| Crystal | Space group | System | Method | Result |
|---|---|---|---|---|
| Ni2CaSi | P6_3/mmc | - | r²SCAN | plasma frequency 5.6 eV; RMS Fermi speed 0.61 ×10⁶ m/s; Allen–Dynes logarithmically averaged phonon energy 20 meV; coupling-weighted RMS phonon energy 23 meV; λ⟨ω²⟩ 180 meV²; λ-weighted median phonon energy 20 meV |
| MgRbPO4 | Pnma | - | r²SCAN | energy above the convex hull 13 meV/atom; atomisation energy per atom 5.16 eV per atom; mass density 2.95 g/cm³ |
| C14H18Ag2I4N2 | P-1 | C 1s core level, reference: graphite, in space group 194 | r²SCAN | electron binding energy with the valence band edge E_v taken as zero 284.89 eV; core-level shift 0.49 eV; initial-state component of the XPS chemical shift -0.32 eV; relaxation contribution to the binding energy shift 0.82 eV |
| Zn2SeS | R3m | holes | HSE06 + spin-orbit coupling | Seebeck coefficient α for a doping density of 1e+18/cm³ at 900 K 643 uV/K; Seebeck coefficient α for a doping density of 1e+19/cm³ at 900 K 446 uV/K; Seebeck coefficient α for a doping density of 1e+20/cm³ at 900 K 262 uV/K; Seebeck coefficient α for a doping density of 1e+21/cm³ at 900 K 121 uV/K |